First-principles data

Ni5GeS2 [I4/mmm], neutral Ge-on-S antisite, 32-atom cell, from the pure elements by PET-OMat-S (machine-learned potential) (remark: doubtful: it includes the strain energy of another functional's geometry) => formation enthalpy 1.10 eV
CaNiSb2 [P4/nmm], neutral Sb vacancy (4-fold site), 32-atom cell, from the pure elements by BLYP (remark: doubtful: it includes the strain energy of another functional's geometry) => formation enthalpy 1.70 eV
intermetallic NbV2W9 [Immm] by r2SCAN => average distance from Nb to its 8 nearest neighbors 2.749 Å
hexagonal gadolinium oxide, (11-20) slab, film thickness 5.6 Å by PBEsol+SOC => total magnetic moment per atom 2.78 μ_B/atom
intermetallic Zr2Pd4ZnAl [P-3m1], iron atom occupying a palladium lattice site (next to 4 Pd, 3 Zn and 4 Zr), sublattice concentration 1/16 by HSE06 => energy of substitution 3.11 eV
Sr3SiO [Pnma], tin atom occupying a silicon lattice site, sublattice concentration 1/8 by PBEsol => energy of substitution -0.82 eV
intermetallic SrPdAl3 [I4mm], (100) slab, film thickness 6.5 Å by optB86b-vdW (remark: doubtful: it includes the strain energy of another functional's geometry) => surface energy per unit area 1.17 J/m2
Ba5Ag3 [Fmmm], In substituting for Ag (10-fold site), 1 in 12 by r2SCAN => density of electronic states g(E) within roughly 0.4 eV on either side of the Fermi level 0.998 states/eV per atom